Computed values

surface reaction CHNC(CH3)NC_ads → CH3C(N)NC_ads + CH_ads at the Al/Co-terminated (110) surface of CoAl by RPBE//rev-vdW-DF2 (remark: not checked against measurements; the program warned about an electronic state) => reaction energy relative to isolated adsorbed species, without coadsorbate interactions -0.55 eV
V_O near the Al2O3/Al0.25Ga0.75N(0001) interface, 0.8 Å into the amorphous Al2O3 from interface 1, the Ga face, (0001), of Al0.25Ga0.75N against Al2O3, total charge 0, reaction: the O vacancy + H2 → 2 H on its cations by r2SCAN+rVV10 (remark: one path at one site in one model; an end point may not be fully relaxed; not checked against measurements) => initial-state energy relative to the isolated neutral site and gas-phase H2 0.80 eV
Co single atom on a free-standing 1H-WSe2 monolayer with a single O-for-Se substitution in the top Se layer by r2SCAN+rVV10 (remark: this method missed its lab check) => depth of the deepest binding site below the free-atom energy (positive if bound) 1.82 eV, energy at the penetration transition state, referenced to the free atom -0.14 eV, most favorable site energy measured from bulk cobalt 3.07 eV, E_f of the penetration transition state (μ_Co = bulk Co) 4.75 eV, energy at the most stable site relative to an adatom on the pristine sheet -0.11 eV, transition-state energy for passing through the sheet, relative to an adatom on the pristine sheet 1.57 eV
gaseous InH3(C2H4)⁺, doublet, rearranged, cation of: (ethylene)trihydridoindium by ωB97X-D3(BJ) => zero-point vibrational energy 2.045 eV
a-InGaZnO4 (cooling rate 270 K/ps), O atom (bonded to 2 In, 1 Ga and 1 Zn; 3.42 Å from the defect) at an O vacancy (charge +2; the missing O was bonded to 3 In; nearest metals In at 2.3 Å, In at 2.5 Å, In at 2.7 Å, In at 3.2 Å and Ga at 3.5 Å) by DFT (r2SCAN) (remark: not checked against measurements; a learned potential made the glass; without the cell's charged background, about 0.2 eV higher per unit of positive charge; with the core hole its sign may differ) => initial-state contribution to the O 1s binding energy shift from the average over O atoms in the defect-free film 0.73 eV, initial-state chemical shift of the O 1s XPS binding energy from the same atom's defect-free value -0.12 eV
gas-phase reaction Rh(thd)(C2H4)2 + H2 → RhH(C2H4)2 + Hthd, thd: 2,2,6,6-tetramethyl-3,5-heptanedionato by ωB97M-V//PBE0-D3(BJ) (remark: not checked against measurements) => reaction enthalpy at 298 K 129.5 kJ mol⁻¹, reaction Gibbs energy, ΔrG, at T = 298 K and p = 1 bar 101 kJ mol⁻¹, reaction Gibbs energy, ΔrG, at T = 500 K and p = 1 bar 82 kJ mol⁻¹, reaction Gibbs energy, ΔrG, at T = 700 K and p = 1 bar 63 kJ mol⁻¹
a-Si3N4 slab terminated by NH2 (4.3 nm⁻²) and NH (4.3 nm⁻²), MoO2Cl2 adsorbed on a full inhibitor layer of methanesulfonic acid (bound by MeSO3H + NH2* → CH3SO3* + NH3; 3.4 per nm²), supercell area of 1.16 nm² by transition-state theory on HSE06-D3(BJ)//r2SCAN+rVV10 (remark: not checked against measurements; one patch of a glass that a learned potential made; the slab has a lower form; with estimated vibrations) => Arrhenius activation energy of molecular desorption at 400 °C 0.89 eV, log10 of the molecular desorption rate constant in s⁻¹ at 250 °C 9.2, log10 of the molecular desorption rate constant in s⁻¹ at 400 °C 11.1, log10 of the molecular desorption rate constant in s⁻¹ at 550 °C 12.3
SiO adsorbate on RuAl(100), Al-terminated by RPBE//rev-vdW-DF2 (remark: the same calculation in rev-vdW-DF2 missed its lab check) => surface binding energy of the adsorbate, Eb (negative if bound) -2.09 eV, E_form (ref. H2O(g), SiH4(g), H2(g)) -0.73 eV
amorphous Ga2O3, melt-quench model no. 4, without defects by HSE06 ΔSCF on r2SCAN geometries (remark: such values missed their lab check; a learned potential made the glass) => shift in the mean binding-energy separation (O 1s minus Ga 2p) with respect to crystalline β-Ga2O3 -0.12 eV
gaseous GaMe2(OSiH3), name: dimethyl(siloxo)gallium by ωB97X-D3(BJ) => zero-point vibrational energy 2.763 eV
short-circuited W(110)/ZrO2(100)/W(110) capacitor with a tetragonal (P42/nmc) film, 8 cation planes thick, clamped to the polar phase's lattice, pseudocubic indices, fourfold axis in the plane along the polar phase's long axis, bcc W strained to fit the film, abrupt single-domain model, at the wider of its two interfaces by r2SCAN+rVV10 (remark: not checked against measurements) => vertical distance between the outermost film cations and the electrode's surface plane 2.66 angstrom, vertical buckling in the electrode's terminating layer at the interface 0.25 angstrom, Q_Bader/A of the electrode's nearer half 2.00 e/nm², average atoms-in-molecules (AIM) charge q(O) of the film's outermost oxygen -1.26 e, maximum O–cation rumpling at the film's termination (positive for O outward) 1.17 angstrom
isolated neutral Ag–Ir atom pair, lowest-lying state found, measured from the free-atom dissociation limit by scalar-relativistic Hartree-Fock (remark: not checked against measurements; lacks spin-orbit coupling, which matters here) => interaction energy at a separation of 1.8 Å 9.907 eV, interaction energy at a separation of 2 Å 3.882 eV, interaction energy at a separation of 2.2 Å 1.218 eV, interaction energy at a separation of 2.4 Å 0.116 eV
amorphous TiO2 surface with an OH density of 4.1 nm⁻², MoCl5 adsorbed on a full inhibitor layer of 3-hexyne (bound by hexyne + H* → C6H11*; 2.7 per nm²), supercell area of 1.46 nm² by transition-state theory on r2SCAN+rVV10 (remark: not checked against measurements; one patch of a glass that a learned potential made; with estimated vibrations) => Arrhenius activation energy of molecular desorption at 400 °C 0.90 eV, log10 of the attempt frequency for molecular desorption in s⁻¹ at 400 °C 18.6, log10 of the molecular desorption rate constant in s⁻¹ at 250 °C 9.9, log10 of the molecular desorption rate constant in s⁻¹ at 400 °C 11.8, log10 of the molecular desorption rate constant in s⁻¹ at 550 °C 13.1
silicon carbide (SiC) (P6_3mc, #186), 4H phase, strain applied normal to the (11-20) plane with in-plane lattice vectors fixed by RPBE (remark: not checked against measurements) => ideal strength under uniaxial strain (first maximum of the true stress) 52.7 GPa, engineering strain at the peak of the tensile stress–strain curve 27 %
a free-standing (101) film of 12 cation layers cut from monoclinic (P21/c) ZrO2, bare by r2SCAN+rVV10 (remark: not checked against measurements; the k-mesh can miss a band edge) => average ionization potential of the two surfaces 6.21 eV, EA (average of both surfaces) 1.94 eV, theoretical band gap (counting any surface states) 4.27 eV
reaction Ni(CO)4* → Ni(CO)3* + CO* on Al/Ni-terminated NiAl(110) precovered with 5.3 CH3 per nm², A = 0.94 nm² by RPBE//rev-vdW-DF2 (remark: counts from the reactant's rearranged layer; the top may be too high, as its layer is in a higher form than the reactant's; any barrier to entering the layer is left out) => transition-state energy referenced to the vapour-phase reactant 1.56 eV